DFT results

| crystal | case | theory | remark | reactant-complex free energy at 25 °C, referenced to the free reactants [kJ mol⁻¹] | relative Gibbs energy of TS1 (Si-O bond forming and H transfer, 25 °C, separated reactants taken as zero) [kJ mol⁻¹] | relative Gibbs energy of the intermediate adduct (25 °C, separated reactants taken as zero) [kJ mol⁻¹] | Gibbs free energy of TS2 (Si–N bond cleavage) relative to the separated reactants at 25 °C [kJ mol⁻¹] | Gibbs free energy of the product complex relative to the separated reactants at 25 °C [kJ mol⁻¹] |
|---|---|---|---|---|---|---|---|---|
| aqueous-phase Si–N bond cleavage by H2O in the silicon nitride model cluster Si(OH)$_3$-NH$_2$ | no further explicit waters, etchant at 1 mol/L, associative path | LC-ωPBE-D3(BJ)/SMD//B3LYP-D4 | this method missed its lab check | 8.5 | 89.7 | -11.4 | 3.9 | -38.0 |